First-principles data

orthorhombic AlPO₄ (Imma) / DFT (r2SCAN) / magnetic moment per atom 0.0 μB/atom
monoclinic Fe₂MoO₆ (P2/c) / r2SCAN+U / magnetic moment per atom 0.0 μB/atom